Calculated properties

MACE-MPA-0 (machine-learned potential) gives orthorhombic La2CdZnSbPO2 in I212121 an aggregate shear-wave velocity V_S of 2.150 km/s and a Debye characteristic temperature from elastic data of 260.7 K. SevenNet-l3i5 (machine-learned potential) predicts that rhombohedral Lu8O8H5F3 in R3m has an aggregate shear-wave velocity V_S of 2.457 km/s and a Debye characteristic temperature from elastic data of 356.2 K. EAM (force field) gives monoclinic TaTi2Ni3Al18 in C2 an aggregate shear-wave velocity V_S of 2.827 km/s and a Debye characteristic temperature from elastic data of 373.4 K. r2SCAN gives rhombohedral Zr2VCu3 in R-3m an aggregate shear-wave velocity V_S of 2.431 km/s and a Debye characteristic temperature from elastic data of 324.3 K. MACE-MPA-0 (machine-learned potential) gives orthorhombic V3Mo2Sn in Cmmm an aggregate shear-wave velocity V_S of 2.784 km/s and a Debye characteristic temperature from elastic data of 375.3 K. PET-OMAD-S (machine-learned potential) predicts that monoclinic ordered Mo0.25W0.75Pt2 in C2/m has an aggregate shear-wave velocity V_S of 2.571 km/s and a Debye characteristic temperature from elastic data of 347.2 K. SevenNet-l3i5 (machine-learned potential) predicts that monoclinic TaNbVO6 in Cm has an aggregate shear-wave velocity V_S of 2.968 km/s and a Debye characteristic temperature from elastic data of 418.5 K. PBEsol predicts that tetragonal Al2BP2As in I-4m2 has an aggregate shear-wave velocity V_S of 4.144 km/s and a Debye characteristic temperature from elastic data of 524.4 K. r2SCAN predicts that orthorhombic VWIrRh5 in Amm2 has an aggregate shear-wave velocity V_S of 3.336 km/s and a Debye characteristic temperature from elastic data of 461.3 K. PET-OMat-S (machine-learned potential) gives monoclinic Ta8NbV5 in Pm an aggregate shear-wave velocity V_S of 1.459 km/s and a Debye characteristic temperature from elastic data of 193.3 K. PET-OMat-S (machine-learned potential) gives tetragonal TiV3Ru8Ni4 in I4/mmm an aggregate shear-wave velocity V_S of 3.430 km/s and a Debye characteristic temperature from elastic data of 484.8 K. PBEsol predicts that tetragonal Ti3CrRu4 in P4/mmm has an aggregate shear-wave velocity V_S of 3.417 km/s and a Debye characteristic temperature from elastic data of 474.0 K. PET-OMAD-S (machine-learned potential) gives tetragonal Zr4Pd4In2BiSb in I-4 an aggregate shear-wave velocity V_S of 2.388 km/s and a Debye characteristic temperature from elastic data of 287.4 K. EAM (force field) gives tetragonal Ta8NiPt3 in P422 an aggregate shear-wave velocity V_S of 1.806 km/s and a Debye characteristic temperature from elastic data of 234.6 K. PET-MAD-S 1.6+D3(BJ) (machine-learned potential) gives monoclinic Cu4Hg2Si2Te3S5 in Pm an aggregate shear-wave velocity V_S of 1.908 km/s and a Debye characteristic temperature from elastic data of 228.0 K. PBEsol predicts that orthorhombic Sc2CoAs in Amm2 has an aggregate shear-wave velocity V_S of 3.201 km/s and a Debye characteristic temperature from elastic data of 414.4 K. PET-MAD-S 1.6+D3(BJ) (machine-learned potential) predicts that monoclinic HfZrSn2S8 in C2/m has an aggregate shear-wave velocity V_S of 2.468 km/s and a Debye characteristic temperature from elastic data of 286.2 K. MACE-MPA-0 (machine-learned potential) gives Zn2SiGeP4 in I-4 an aggregate shear-wave velocity V_S of 3.276 km/s and a Debye characteristic temperature from elastic data of 400.8 K. PET-OMat-S (machine-learned potential) gives tetragonal LaRhGa4SiGe in P4mm an aggregate shear-wave velocity V_S of 2.273 km/s and a Debye characteristic temperature from elastic data of 282.9 K. PBEsol gives InGaNb2O8 in P2 an aggregate shear-wave velocity V_S of 3.348 km/s and a Debye characteristic temperature from elastic data of 498.2 K. PET-OMAD-S (machine-learned potential) predicts that monoclinic La4AgAuSi4 in Cm has an aggregate shear-wave velocity V_S of 2.421 km/s and a Debye characteristic temperature from elastic data of 281.4 K. MACE-MPA-0 (machine-learned potential) gives monoclinic Y5Ga2Ge2 in Cm an aggregate shear-wave velocity V_S of 2.794 km/s and a Debye characteristic temperature from elastic data of 317.7 K. Stillinger-Weber (force field) gives tetragonal Cd4S2TeSe in I-4 an aggregate shear-wave velocity V_S of 2.422 km/s and a Debye characteristic temperature from elastic data of 264.9 K. SevenNet-l3i5 (machine-learned potential) gives Mg2Zn8Se2Te5S3 in Pm an aggregate shear-wave velocity V_S of 2.027 km/s and a Debye characteristic temperature from elastic data of 228.0 K. PET-OMat-S (machine-learned potential) predicts that orthorhombic Zr2TiNi4Si4 in Imm2 has an aggregate shear-wave velocity V_S of 3.978 km/s and a Debye characteristic temperature from elastic data of 547.0 K. SevenNet-0 (machine-learned potential) predicts that triclinic BeCd3HgS5 in P1 has an aggregate shear-wave velocity V_S of 1.946 km/s and a Debye characteristic temperature from elastic data of 227.6 K. PBEsol predicts that FePd8 in I4/mmm has an aggregate shear-wave velocity V_S of 2.465 km/s and a Debye characteristic temperature from elastic data of 339.7 K. Tersoff (force field) gives monoclinic Si11Ge in C2 an aggregate shear-wave velocity V_S of 3.295 km/s and a Debye characteristic temperature from elastic data of 406.5 K. PET-OMat-S (machine-learned potential) predicts that monoclinic SnGe3Si9C in Cm has an aggregate shear-wave velocity V_S of 3.830 km/s and a Debye characteristic temperature from elastic data of 464.7 K. PET-MAD-S 1.6+D3(BJ) (machine-learned potential) gives Be2Zn2Te3Se in Pm an aggregate shear-wave velocity V_S of 2.475 km/s and a Debye characteristic temperature from elastic data of 285.2 K. PBEsol gives MgCdSSe in Cm an aggregate shear-wave velocity V_S of 1.971 km/s and a Debye characteristic temperature from elastic data of 225.2 K. PET-MAD-S 1.6 (machine-learned potential) gives orthorhombic CaPdSnGe in Cmc21 an aggregate shear-wave velocity V_S of 2.148 km/s and a Debye characteristic temperature from elastic data of 258.8 K.